Simulation summary

crystal  space group  case  theory  remark  result
Ni2Ga3  P-3m1  averaged over orientations, single crystal with fully diffuse surfaces  RPBE + a Boltzmann size-effect model  not checked against measurements; its bulk resistivity comes from a calculation that missed its lab check  line resistivity at 295 K (5 nm CD, aspect ratio 1) 38.6 μΩ cm; line resistivity at 295 K (10 nm CD, aspect ratio 1) 23.9 μΩ cm; line resistivity at 295 K (20 nm CD, aspect ratio 1) 16.4 μΩ cm; line resistivity at 295 K (50 nm CD, aspect ratio 1) 12.0 μΩ cm
B$_{2}$V$_{3}$  #127  averaged over orientations, single crystal with fully diffuse surfaces  RPBE + a Boltzmann size-effect model  not checked against measurements; its bulk resistivity comes from a calculation that missed its lab check  line resistivity at 295 K (5 nm CD, aspect ratio 1) 40.2 μΩ cm; line resistivity at 295 K (10 nm CD, aspect ratio 1) 25.5 μΩ cm; line resistivity at 295 K (20 nm CD, aspect ratio 1) 17.9 μΩ cm; line resistivity at 295 K (50 nm CD, aspect ratio 1) 13.5 μΩ cm
D022 Al3Ta  I4/mmm  (110) top surface, current in that plane and perpendicular to [1-11], single crystal with fully diffuse surfaces, D022 structure  r²SCAN + a Boltzmann size-effect model  not checked against measurements; its bulk resistivity comes from a calculation that missed its lab check  line resistivity at 295 K (5 nm CD, aspect ratio 1) 170 μΩ cm; line resistivity at 295 K (10 nm CD, aspect ratio 1) 99.1 μΩ cm; line resistivity at 295 K (20 nm CD, aspect ratio 1) 62.0 μΩ cm
delta-Al$_{3}$Ni$_{2}$  -  (11-20) top surface, current along [0001], single crystal with fully diffuse surfaces  r²SCAN + a Boltzmann size-effect model  not checked against measurements; its bulk resistivity comes from a calculation that missed its lab check  line resistivity at 295 K (5 nm CD, aspect ratio 1) 28.3 μΩ cm; line resistivity at 295 K (10 nm CD, aspect ratio 1) 18.9 μΩ cm; line resistivity at 295 K (20 nm CD, aspect ratio 1) 13.2 μΩ cm
face-centered cubic iridium  -  (111) top surface, current in that plane and perpendicular to [10-1], single crystal with fully diffuse surfaces  r²SCAN + a Boltzmann size-effect model  not checked against measurements  line resistivity at 295 K (5 nm CD, aspect ratio 1) 12.1 μΩ cm; line resistivity at 295 K (10 nm CD, aspect ratio 1) 8.20 μΩ cm; line resistivity at 295 K (20 nm CD, aspect ratio 1) 6.31 μΩ cm
delta′-Al$_{3}$Li  #221  (111) top surface, current in that plane and perpendicular to [10-1], single crystal with fully diffuse surfaces  r²SCAN + a Boltzmann size-effect model  not checked against measurements; its bulk resistivity comes from a calculation that missed its lab check  line resistivity at 295 K (5 nm CD, aspect ratio 1) 20.7 μΩ cm; line resistivity at 295 K (10 nm CD, aspect ratio 1) 12.7 μΩ cm; line resistivity at 295 K (20 nm CD, aspect ratio 1) 8.55 μΩ cm
beta-molybdenum monoboride  -  (100) top surface, current along [001], single crystal with fully diffuse surfaces  r²SCAN + a Boltzmann size-effect model  not checked against measurements; its bulk resistivity comes from a calculation that missed its lab check  line resistivity at 295 K (5 nm CD, aspect ratio 1) 21.7 μΩ cm; line resistivity at 295 K (10 nm CD, aspect ratio 1) 15.9 μΩ cm; line resistivity at 295 K (20 nm CD, aspect ratio 1) 12.9 μΩ cm
V  Im-3m  (111) top surface, current along [10-1], single crystal with fully diffuse surfaces  r²SCAN + a Boltzmann size-effect model  not checked against measurements; the mean free path is too short for Boltzmann transport to be reliable  line resistivity at 295 K (5 nm CD, aspect ratio 1) 35.9 μΩ cm; line resistivity at 295 K (10 nm CD, aspect ratio 1) 32.6 μΩ cm; line resistivity at 295 K (20 nm CD, aspect ratio 1) 31.0 μΩ cm